{"compound": "zinc-blende CdTe", "system": "interstitial P atom (P_i)", "method": "hybrid DFT (HSE06)", "remark": "a lower state may be missing; a charge may not be stable; a further charge may be stable; this method missed its lab check", "highest stable charge [e]": 3}
{"compound": "cubic SrTiO3", "system": "Ir-on-Sr substitution (Ir_Sr)", "method": "r2SCAN with HSE06 band edges", "remark": "a further charge may be stable", "highest stable charge [e]": 5, "lowest stable charge [e]": -1}